{"formula": "NiPSe", "sg": "P3m1", "case": "constrained to the NiPTe lattice", "xc": "BEEF-vdW", "calculated electronic band gap [eV]": 0.00}
{"formula": "SrCuGaN", "sg": "P4/nmm", "xc": "optB88-vdW", "calculated electronic band gap [eV]": 0.00}
{"formula": "monoclinic gallium(III) selenide", "case": "biaxially strained by +3% in the (010) plane", "xc": "DFT-HSE06", "calculated electronic band gap [eV]": 1.96, "observed": "unstrained Ga2Se3 (β, Cc): band gap 1.98 eV (300 K, electrical)"}
{"formula": "aluminum thiophosphate", "sg": "I4̄", "case": "biaxially strained by +1.5% in the (001) plane", "xc": "B1WC", "calculated electronic band gap [eV]": 3.56}